Calculated properties

Crystal	Symmetry	Case	Functional	Lattice thermal conductivity κ$_{L}$ in the c direction at 300 K from the phonon BTE with the r2SCAN functional [W/(m K)]	Proportion of κ$_{lat}$ remaining with grain-boundary scattering in 50 nm grains at 300 K (r²SCAN meta-GGA) [%]
AgGaSi2As4	I-4	temperature: 300, grain: 50	r²SCAN	8.64	33